Calculations on MgB₂CGe in Pmn2₁, No. 31 with PET-OMat-S (machine-learned potential) yield a heat of formation of 0.31 eV/atom.
Calculations on Ca2MgZn3O6 in R3 (-2% biaxial strain in the (0001) plane) with GGA-PBE yield a hole conductivity effective mass (directional harmonic mean) of 2.003 m₀, a strain energy of 5.078 meV atom⁻¹ and an average in-plane stress (σ_xx + σ_yy)/2 (tensile > 0) of -2.889 GPa.
With GGA-PBE, we obtain for La3Co4In2Sn2 in Immm a net magnetization of 0.50 μB/atom.
Calculations on wurtzite BN (+0.8% biaxial strain in the (10-10) plane) with non-SCC DFTB (tight binding) yield a strain energy of 1.784 meV atom⁻¹ and an average in-plane stress (σ_xx + σ_yy)/2 (tensile > 0) of 5.496 GPa.